First-principles data

| compound | case | method | remark | log10(net TOF / s⁻¹) at 150 °C, without competing reactions | log10(net TOF / s⁻¹) at 250 °C, without competing reactions | log10(net TOF / s⁻¹) at 350 °C, without competing reactions | log10(net TOF / s⁻¹) at 450 °C, without competing reactions |
|---|---|---|---|---|---|---|---|
| SiOCH model surface of methylated a-SiO₂ (2.8 Si-CH₃/nm², 1.4 OH/nm²) | reaction O-H* + Hf(NO3)4 → O-Hf(NO3)3* + HNO3, 1.45 nm² supercell, gas pressure 10 Pa | transition-state theory on HSE06-D3(BJ)//r²SCAN+rVV10 | r2SCAN+rVV10 missed its lab check on sticking probabilities; one patch of a glass that a learned potential made; other bonds change too; the product isn't quite the equation's; the saddle covers only an earlier part of the step; the slab may have a lower form | 3.3 | 2.1 | 1.3 | 0.8 |